Calculations on Sr$_2$OI$_2$ (Ibam) with DFT-r2SCAN yield a longest O bond length in the first coordination shell of 2.379 Å.

Calculations on M-type LuTaO4 (C2/c) (-1.6% biaxial strain in the (001) plane) with DFT-r2SCAN yield a longest O bond length in the first coordination shell of 1.955 Å and an ε$_⊥$ (normal to the (001) plane) of 1.435 %.

With DFT-PBEsol, we obtain for Gd2Si2O7 (C2/m) (at 10 GPa) a longest O bond length in the first coordination shell of 1.643 Å and a (V − V$_0$)/V$_0$ of -7.451 %.

With DFT-HSE06, we obtain for Fr$_2$CuAgO$_4$ (Amm2) (+1% uniaxial strain along [100]) a longest O bond length in the first coordination shell of 1.987 Å and a mean transverse strain ε$_{trans}$ of -0.239 %.

Calculations on o-hafnium oxide (Pca2$_1$) (-3% uniaxial strain along [001]) with DFT-r2SCAN yield a longest O bond length in the first coordination shell of 2.210 Å and a mean transverse strain ε$_{trans}$ of 0.656 %.

Calculations on moganite (silica) (+0.5% biaxial strain in the (010) plane) with DFT-r2SCAN yield a longest O bond length in the first coordination shell of 1.620 Å and an ε$_⊥$ (normal to the (010) plane) of 0.057 %.

Calculations on LiC2O2 (C2/m) (+1% biaxial strain in the (010) plane) with DFT-HSE06 yield a longest O bond length in the first coordination shell of 1.249 Å and an ε$_⊥$ (normal to the (010) plane) of -0.521 %.

Calculations on AgNCO (Cmcm) (-2% biaxial strain in the (100) plane) with r2SCAN+D3(BJ) yield a longest O bond length in the first coordination shell of 1.230 Å.

With DFT-r2SCAN, we obtain for YNbO$_4$ (yttrium niobate) (P2/c) (at 2.5 GPa) a longest O bond length in the first coordination shell of 1.956 Å and a (V − V$_0$)/V$_0$ of -1.522 %.

With DFT-r2SCAN, we obtain for orthorhombic silver aluminate (+3% uniaxial strain along [001]) a longest O bond length in the first coordination shell of 1.768 Å and a mean transverse strain ε$_{trans}$ of -1.130 %.

With r2SCAN+D3(BJ), we obtain for β-vanadium pentoxide a longest O bond length in the first coordination shell of 1.869 Å.

With DFT-HSE06, we obtain for Rh2O3(II)-type indium oxide (+3% biaxial strain in the (010) plane) a longest O bond length in the first coordination shell of 2.367 Å and an ε$_⊥$ (normal to the (010) plane) of -2.526 %.